Ba2CuScO4 in P4/mmm by r2SCAN+rVV10 -> net magnetization 0.0 μ_B/atom
Al1 S1 in #160 by r2SCAN+rVV10 -> cell volume per atom 22 Å³ per atom
(312) Au1 In1 Zr6 surface in #200 by r2SCAN -> surface energy σ 1.9 J/m²
Cr1 Nb2 Sb5 Ti8 in #97 by r2SCAN -> net magnetization 0.0 μ_B/atom
P3 Sm1 Zn3 in #194 by DD-r2SCANH (remark: 4f levels left out) -> calculated bandgap energy 0.6 eV
Ag2 Cu1 P1 S4 in #82 by the study of doping limits (r2SCAN, against HSE06's band edges) -> n-type pinning energy below the CBM 1.23 eV, p-type doping limit relative to the valence band maximum -0.41 eV, doping limit (lesser of n-type and p-type) -0.41 eV
K2 S3 Sn2 in #14 by G0W0@r2SCAN (with r2SCAN's spin-orbit coupling added) -> smallest direct bandgap in single-shot GW (G₀W₀) with spin–orbit effects 3.16 eV, calculated E_g,dir − E_g (G0W0+SOC) 0.24 eV
Ag2 Al2 La1 in #129 by r2SCAN -> heat of formation -0.4 eV/atom